Simulation summary

We ran DFT-r2SCAN on S substituting for N (site 2 of 5) in Ta3Nb2N5 (Amm2) (20% S) and found that its near-Fermi-level density of states (DOS, window half-width ≈ 0.4 eV) is 0.218 states/eV per atom. When substitutional Al on the Pt site (site 1 of 2) in Pt3Ti2Se10 (#164) (Al doping level: 16.7%) is calculated with rev-vdW-DF2, the near-Fermi-level density of states (DOS, window half-width ≈ 0.4 eV) is 0.348 states/eV per atom. We ran GFN1-xTB (tight binding) on Ge3CSi12 (#6) and found that its near-Fermi-level density of states (DOS, window half-width ≈ 0.4 eV) is 0.100 states/eV per atom and its mixing energy relative to GeSi3 and CSi3 in the R3m structure is 9.450 meV atom⁻¹. When substitutional Au on the Ir site in A15 IrMo3 (1-in-8 replacement) is calculated with rSCAN, the near-Fermi-level density of states (DOS, window half-width ≈ 0.4 eV) is 1.025 states/eV per atom. When substitutional Mo on the Nb site in AlNi2Nb (#225) (1-in-8 replacement) is calculated with DFT-PBEsol, the near-Fermi-level density of states (DOS, window half-width ≈ 0.4 eV) is 0.697 states/eV per atom. When a neutral Nb-on-W antisite in NbWSe2Te2 (P-6m2) (24-atom cell) is calculated with DFT-r2SCAN (remark: doubtful: the average over energy may be far from the value at the Fermi level itself, and can even change the other way), the near-Fermi-level density of states (DOS, window half-width ≈ 0.4 eV) is 0.604 states/eV per atom. We ran r2SCAN+rVV10 on substitutional Sn on the Pt site in PtHfSe4 (#164) (1-in-4 replacement) (remark: doubtful: the average over energy may be far from the value at the Fermi level itself, and can even change the other way) and found that its near-Fermi-level density of states (DOS, window half-width ≈ 0.4 eV) is 0.048 states/eV per atom. We ran PBE+D3(BJ) on ZrW2TaSe8 (#25) and found that its near-Fermi-level density of states (DOS, window half-width ≈ 0.4 eV) is 0.500 states/eV per atom.